{"compound": "Bi6O6TeBr4", "space_group": "R-3m", "method": "r2SCAN with the gap of HSE06, with independent particles", "Im(ñ) of the film at 248 nm": 1.85, "real part of the film's complex refractive index at 248 nm": 2.47}
{"compound": "wulfenite (MoPbO4)", "method": "r2SCAN+U", "magnetization M [Bohr magnetons per atom]": 0.00}
{"compound": "HfSc3As4", "space_group": "Pm-3m", "method": "r2SCAN meta-GGA", "electrical resistivity at 300 K [μΩ-cm]": 18.9}
{"compound": "Al11Mn13Cu4Te32", "space_group": "P3m1", "method": "r2SCAN+rVV10", "remark": "the magnetic order is undecided", "highest magnetic moment on any atom [μB]": 4.39, "spontaneous magnetization [T]": 0.09, "absolute DOS spin polarization at EF [%]": 99, "energy change from FM to the most stable non-FM ordering [meV per magnetic atom]": -61}
{"compound": "LiCuO2", "space_group": "R-3m", "method": "harmonic phonons (r2SCAN+U, with PBEsol+U's Born charges)", "r2SCAN+U frequency of the lowest zone-center optical mode (imaginary reported as negative) [1/cm]": 248, "max. phonon frequency at q = 0 (r2SCAN+U, without NAC) [1/cm]": 534, "r2SCAN+U frequency of the lowest cell-doubling zone-boundary phonon (imaginary modes listed as negative) [1/cm]": 84, "lowest phonon frequency ω_min in r2SCAN+U (negative if imaginary, otherwise set to 0) [1/cm]": 0, "maximum phonon frequency (r2SCAN+U) [1/cm]": 584, "average vibrational frequency from r2SCAN with a Hubbard U correction [1/cm]": 361}
{"compound": "In4CoCu11S16", "space_group": "P-4m2", "method": "r2SCAN+rVV10", "bulk elastic modulus [GPa]": 84}
{"compound": "NiKH3", "space_group": "Pm-3m", "method": "r2SCAN meta-GGA", "highest magnetic moment on any atom [μB]": 1.11, "spontaneous magnetization [T]": 0.00, "energy change from FM to the most stable non-FM ordering [meV per magnetic atom]": -232}
{"compound": "Al2Mg", "space_group": "P4/nmm", "method": "r2SCAN+rVV10", "density [g/cm³]": 2.43, "energy relative to the most stable decomposition products [meV per atom]": 45, "cohesive energy [eV/atom]": 3.07, "DOS at the Fermi level [per eV per atom]": 0.39}
{"compound": "Al9Ni3Dy(10-14)", "space_group": "R32", "system": "spin-unpolarized", "method": "r2SCAN meta-GGA", "work function [eV]": 4.00}
{"compound": "GeSbSe", "space_group": "C2/m", "method": "r2SCAN+rVV10", "bulk elastic modulus [GPa]": 25}
{"compound": "ThHgLa2O6", "space_group": "R-3m", "system": "temperature: 300", "method": "Boltzmann equation in r2SCAN", "directionally averaged lattice thermal conductivity κL at room temperature from the r2SCAN phonon BTE [W/(m K)]": 6.05, "mean fractional phonon linewidth ⟨Γ/ω⟩ at room temperature from r²SCAN [%]": 2.5, "off-diagonal share of the lattice thermal conductivity at room temperature from r2SCAN Boltzmann transport [%]": 3.25}
{"compound": "MoTaCN", "space_group": "P3m1", "method": "r2SCAN meta-GGA", "density [g/cm³]": 11.88, "energy relative to the most stable decomposition products [meV per atom]": 46, "cohesive energy [eV/atom]": 7.21, "DOS at the Fermi level [per eV per atom]": 0.20}